Calculated properties

1. CH3C(CH)OH adsorbed on Si-terminated CoSi2(111): rev-vdW-DF2 closest C(ads)–Si(surf) contact 1.86 angstrom, closest C(ads)–Co(surf) contact 2.20 angstrom, length of the longest C-H bond within the adsorbed species 1.10 angstrom, length of the longest C-C bond within the adsorbed species 1.49 angstrom, carbon–oxygen bond length in the adsorbate 1.33 angstrom, oxygen–hydrogen bond length in the adsorbate 1.00 angstrom
2. CH2CCCHCHC adsorbed on Ni/Si-terminated NiSi(111): rev-vdW-DF2 closest C(ads)–Si(surf) contact 1.89 angstrom, closest C(ads)–Ni(surf) contact 2.16 angstrom, length of the longest C-C bond within the adsorbed species 1.47 angstrom
3. CpH adsorbed on Si-terminated hexagonal MoSi2(10-11): rev-vdW-DF2 closest C(ads)–Si(surf) contact 1.92 angstrom, length of the longest C-C bond within the adsorbed species 1.56 angstrom
4. CH3CH adsorbed on the Si-terminated Mo3Si(110) surface: rev-vdW-DF2 closest C(ads)–Si(surf) contact 1.90 angstrom, closest C(ads)–Mo(surf) contact 2.21 angstrom, carbon–hydrogen bond length in the adsorbate 1.10 angstrom, intra-adsorbate C–C bond length 1.52 angstrom